Simulation summary

Formula & Space group & Method & Shear modulus (Hill average) [GPa] & Young's modulus (Hill average) [GPa] & Highest zone-centre vibration of the computed cell [cm⁻¹] & Poisson's ratio (Hill average) & Longitudinal speed of sound in a polycrystal [km/s] & Transverse speed of sound in a polycrystal [km/s] \\
\hline
SrCd2As2 & C2/m & PET-OMAD-S (machine-learned potential) & 28.50 & 72.19 & 182.3 & 0.266 & 3.820 & 2.156 \\